When CrSi2 (P6222, hexagonal) (C40-type, [10-10] tensile loading, transverse and shear stresses relaxed) is calculated with r2SCAN (remark: this method missed its lab check), the ideal tensile strength (first maximum of the true stress) is 27.1 GPa and the theoretical strength as a fraction of the modulus of elasticity E is 0.065.